{"formula": "(1 1 0)-oriented Heusler LuCu2In surface", "case": "7.0 Å film", "xc": "PBE+D3(BJ)", "remark": "doubtful: it includes the strain energy of another functional's geometry", "surface energy per unit area [J m-2]": 1.71}
{"formula": "cubic gold (Au)", "sg": "No. 225", "case": "(1 1 0) slab, 13.0 Å film", "xc": "PBEsol+D3(BJ)", "remark": "doubtful: it includes the strain energy of another functional's geometry", "surface energy per unit area [J m-2]": 2.01, "experiment": "Au (Fm-3m): mean surface energy = 1.4 J/m² (solid-vapor)"}
{"formula": "L11 PtCu", "sg": "R-3m", "case": "(11-20) surface, 6.8 Å film", "xc": "PBE", "surface energy per unit area [J m-2]": 1.84}
{"formula": "(3 1 1)-oriented antifluorite magnesium germanide surface", "sg": "No. 225", "case": "5.8 Å film", "xc": "r2SCAN", "surface energy per unit area [J m-2]": 1.26}
{"formula": "(11-20)-oriented trigonal Ga2NAs surface", "sg": "No. 156", "case": "5.4 Å film", "xc": "PW91", "remark": "doubtful: it includes the strain energy of another functional's geometry", "surface energy per unit area [J m-2]": 0.27}
{"formula": "Al3InAsSb3", "sg": "R3m", "case": "(11-20) surface, 13.0 Å film", "xc": "MACE-MPA-0+D3(BJ) (machine-learned potential)", "surface energy per unit area [J m-2]": 0.89}
{"formula": "AuCuSb", "sg": "Pmm2", "case": "(010) surface, 14.7 Å film", "xc": "PET-OMat-S (machine-learned potential)", "surface energy per unit area [J m-2]": 0.62}
{"formula": "(1 1 0)-oriented tetragonal PbSnTe2 surface", "sg": "No. 123", "case": "12.7 Å film", "xc": "SevenNet-l3i5 (machine-learned potential)", "surface energy per unit area [J m-2]": 0.13}
{"formula": "La2CuSi", "sg": "P4/mmm", "case": "(110) surface, 5.1 Å film", "xc": "PBE", "surface energy per unit area [J m-2]": 0.69}
{"formula": "(10-10)-oriented epsilon-tantalum nitride surface", "sg": "No. 189", "case": "6.0 Å film", "xc": "PW91", "remark": "doubtful: it includes the strain energy of another functional's geometry", "surface energy per unit area [J m-2]": 3.39}
{"formula": "α-Zr", "sg": "P63/mmc", "case": "(11-20) surface, 6.5 Å film", "xc": "r2SCAN", "remark": "doubtful: it includes the strain energy of another functional's geometry", "surface energy per unit area [J m-2]": 1.77, "experiment": "Zr (α (hcp), P63/mmc): mean surface energy = 1.9 J/m²"}
{"formula": "(0 1 0)-oriented orthorhombic TaNbAsP surface", "sg": "No. 44", "case": "6.8 Å film", "xc": "PBEsol", "remark": "doubtful: it includes the strain energy of another functional's geometry", "surface energy per unit area [J m-2]": 2.67}
{"formula": "Au2CuSn3", "sg": "R-3c", "case": "(11-20) surface, 11.1 Å film", "xc": "PBE", "remark": "doubtful: it includes the strain energy of another functional's geometry", "surface energy per unit area [J m-2]": 0.79}
{"formula": "cubic cobalt disulfide (CoS2)", "sg": "No. 205", "case": "(0 0 1) slab, 10.8 Å film", "xc": "MACE-MPA-0 (machine-learned potential)", "surface energy per unit area [J m-2]": 0.43}
{"formula": "(1 1 1)-oriented alpha-iron surface", "case": "8.9 Å film", "xc": "PBEsol", "surface energy per unit area [J m-2]": 3.20, "experiment": "Fe (Im-3m): mean surface energy = 1.95 J/m² (in ultra high vacuum or helium)"}
{"formula": "(0001)-oriented trigonal TaGeSi surface", "sg": "No. 153", "case": "11.1 Å film", "xc": "PET-OMat-S (machine-learned potential)", "surface energy per unit area [J m-2]": 1.67}